DFT results

- Hf2PtSe4Te2, neutral Te vacancy (next to 3 Hf) in a sheet, supercell size: 27 atoms: HSE06 thickness t measured between outermost atomic centres 3.607 Å, average outward breathing displacement of the defect's nearest neighbours 0.342 Å, maximum host-atom displacement Δr_max 0.654 Å
- Sb3Se4 (space group C2/m), sheet, 1 layer: r2SCAN+D3(BJ) thickness t measured between outermost atomic centres 10.02 Å, a 3.939 Å, b 7.648 Å